| crystal | symmetry | case | theory | remark | result |
|---|---|---|---|---|---|
| Nb at the Rh(111)/TiN(111) coincidence interface with Ti-terminated TiN | - | area per solute 1.00 nm², supercell with 16:13 surface cells, rotation angle 13.9°, in-plane strains in TiN of -0.4% and -0.4% | RPBE | the same calculation in r2SCAN missed its lab check; an idealized interface, with no sites tried inside the TiN; the conductor would break within itself first | Rice-Wang change in the work of separation per solute atom (negative if embrittling) (solute on the TiN fracture surface) 3.22 eV |
| non-crystalline HfO₂ carrying 6.7 fluorine atoms per nm² of surface | - | surface Hf atom (bonded to 5 O and F, and to Cl of the adsorbate; 3.4 Å below the adsorbate-free surface's top heavy atom) beside intact adsorbed ZrCl4, adsorbed at a surface density of 0.84 × 10¹⁴ per cm² | PBEsol ΔSCF on r2SCAN+rVV10 geometries | its lab check passed, but had no case like this; one small patch, and a learned potential made the glass; the surface is metastable, as it has a lower form; its calibration, in a metal, may not carry over; a bond of the surface opens; less sure for a transition metal in a compound | core-level Hf 4f7/2 binding energy (from the vacuum level of the adsorbate-free surface, calibrated to one measured line) 22.09 eV |
| InGaZnO₄ (amorphous, surface OH: 6.9 nm⁻²) | - | loss peak (mostly the O-H stretch of OH bonded to two Zn) in the infrared difference spectrum (after less before, reacting groups only, field normal to the surface, 20 cm-1 line width) of the step O-H* + O-ZnEt* → (O)2Zn* + C2H6 (earlier: ZnEt2 binds at O-H and loses Et as C2H6), simulation cell of 1.2 nm² | r2SCAN+rVV10 | not checked against measurements; one small patch, and a learned potential made the glass; the product may have lower forms | infrared intensity lost (per cell, as that of one line of the same height) 11 km/mol |
| MoC | P-6m2 | added Re atom, having taken the site of one Mo, which it pushed off | r2SCAN | - | Bader charge of Re 0.85 e; magnetic moment of Re 0 μB; relaxation volume 18.6 Å³; shortest Re-C distance 2.04 Å; shortest Re-Mo distance 2.33 Å |